Calculated properties

* MoIr7 in P-6m2: r2SCAN density of states within about 0.2 eV of the Fermi level 0.938 states/eV per atom, shear modulus (Hill average) 164.4 GPa, Young's modulus (Hill average) 429.4 GPa, elastic constant C11 633.8 GPa, elastic constant C12 221.6 GPa, elastic constant C13 233.7 GPa
* CoIrNiAl in #47: WC density of states within about 0.2 eV of the Fermi level 1.239 states/eV per atom, mean Fermi velocity 2.511 10⁵ m/s, spin polarisation near the Fermi level -24.05 %, largest spin moment on one atom 0.998 μB
* NbS in #109: r2SCAN density of states within about 0.2 eV of the Fermi level 0.544 states/eV per atom, mean Fermi velocity 4.731 10⁵ m/s, shear modulus (Hill average) 102.3 GPa, Young's modulus (Hill average) 260.0 GPa, energy relative to the NiAs type structure -10.96 meV/atom, Poisson's ratio (Hill average) 0.271
* MnFe in #65, biaxially strained by +2.4% in the (010) plane, cell otherwise fixed: PBEsol (remark: doubtful) density of states within about 0.2 eV of the Fermi level 0.944 states/eV per atom, largest spin moment on one atom 1.670 μB, energy relative to the unstrained cell 16.55 meV/atom, mean in-plane stress, positive in tension 9.992 GPa, spin polarisation near the Fermi level -5.53 %
* Ta2Co3NiSi4 in #115: r2SCAN (remark: doubtful) density of states within about 0.2 eV of the Fermi level 0.337 states/eV per atom
* WInOBr4 in #12, under biaxial strain of -1.5% in the (100) plane: optB88-vdW density of states within about 0.2 eV of the Fermi level 0.804 states/eV per atom
* Hf3NbFe4 in #123: PBEsol density of states within about 0.2 eV of the Fermi level 0.616 states/eV per atom, spin polarisation near the Fermi level 54.98 %, largest spin moment on one atom 0.676 μB, magnetocrystalline anisotropy (positive for an easy axis) 0.007 meV/atom, magnetocrystalline anisotropy per volume (positive for an easy axis) 0.073 MJ/m³, orbital moment of the most magnetic element 0.009 μB
* Mg2RhAl3 in #166, 5 GPa: WC density of states within about 0.2 eV of the Fermi level 0.320 states/eV per atom